crystal & symmetry & case & functional & remark & result \\
\hline
Ba4In2Te2Se5 & P4/mbm, tetragonal & - & strained cells' levels (r2SCAN, without spin-orbit coupling) & - & deformation potential constant E_1 for electrons 1.2 eV \\
Li8As2Te & R-3m, rhombohedral & - & DFT (r2SCAN) & - & magnetization M 0.00 μB/atom \\
HfVMo & Imma & (011) surface & DFT (r2SCAN) & - & surface formation energy 2.77 J/m² \\
Tb2ZrSe5 & Pnma & - & hybrid DFT (HSE06) & 4f levels left out & computed lowest direct bandgap 1.54 eV \\
MgHg2Se3 & Imm2, orthorhombic & temperature: 900, bands: hse06, carriers: electrons, doping: 19 & strained cells' stresses (r2SCAN) & - & longitudinal elastic stiffness given to AMSET 69 GPa \\
ZnInAlTe4 & I-4 & - & DFT (r2SCAN) & - & E_form -0.54 eV per atom \\
K3GaP2 & Ibam & - & hybrid DFT (HSE06) & - & volume per atom 29.4 Å3/atom \\
Pd13Te2 & C2/m, monoclinic & - & DFT (r2SCAN) & - & computed electronic band gap 0.00 eV \\